Computed values

With GGA-PBEsol, we obtain for MnGa2BiO8 (space group Cmmm) a K0 of 189 GPa.
As measured, unstrained MnAlGe (Cu2Sb type, P4/nmm) has an ordered moment of 1.7 μB (for Mn, M(I) site). With HSE, we obtain for C38-type MnAlGe (-1.5% biaxial strain in the (001) plane) a DOS within ~0.2 eV of EF of 0.332 states/eV per atom, a spin polarization near the Fermi level of -23.05 % and a largest atomic spin magnetic moment of 3.255 μB.
Calculations on TaW2ReS8 (space group Cm) (+2% uniaxial strain along [001], other dimensions held) with DFT-LDA yield a DOS within ~0.4 eV of EF of 0.358 states/eV per atom.
Measurements on USb2 (P4/nmm) find a band gap of 0 eV (a metal, no gap). With HSE, we obtain for USb2 (space group Pa-3) a calculated band-gap energy of 0.00 eV.